formula	system	method	remark	result
non-crystalline Ga-Zn oxide of metal composition Ga:Zn = 1:5	Zn atom (bonded to 4 O; to 5 O without the defect; 2.37 Å from the defect) at an O vacancy (charge +2; the missing O was bonded to 1 Ga and 3 Zn; nearest metals Zn at 2.3 Å, Zn at 2.4 Å, Zn at 2.5 Å, Ga at 3.1 Å and Zn at 3.4 Å)	HSE06 on r2SCAN geometries	such values missed their lab check; a learned potential made the glass; includes a lasting rearrangement of the glass	⁶⁷Zn quadrupole coupling constant (C_Q) 20.1 MHz
non-crystalline Ga-Zn oxide of metal composition Ga:Zn = 1:2	Zn atom (bonded to 3 O; to 4 O without the defect; 2.52 Å from the defect) at an O vacancy holding one H (charge +1; as H on metal; the missing O was bonded to 1 Ga and 3 Zn; nearest metals Ga at 1.9 Å, Zn at 2.0 Å, Zn at 2.5 Å, Zn at 2.6 Å and Zn at 3.5 Å)	r2SCAN	such values missed their lab check; a learned potential made the glass	⁶⁷Zn quadrupole coupling constant (C_Q) 42.0 MHz; EFG asymmetry parameter η 0.60
non-crystalline In-Zn oxide of metal composition In:Zn = 1:5	Zn atom (bonded to 5 O; to 4 O without the defect; 2.64 Å from the defect) at interstitial H (charge -1; as a hydroxyl; nearest metals Zn at 2.5 Å, Zn at 2.6 Å, Zn at 2.6 Å, Zn at 2.7 Å and In at 2.7 Å)	HSE06 on r2SCAN geometries	such values missed their lab check; a learned potential made the glass; it may ionize in a larger cell; metals trap two of the electrons, and in HSE06 such forms are almost never as stable as charge +1; includes a lasting rearrangement of the glass	⁶⁷Zn quadrupole coupling constant (C_Q) 14.3 MHz
amorphous In-Zn oxide (In:Zn = 1:2)	Zn atom (bonded to 4 O at 1.92 to 2.16 Å), defect-free, quenched sample 4	r2SCAN with semicore states	such values missed their lab check; a learned potential made the glass	⁶⁷Zn quadrupole coupling constant (C_Q) 26.6 MHz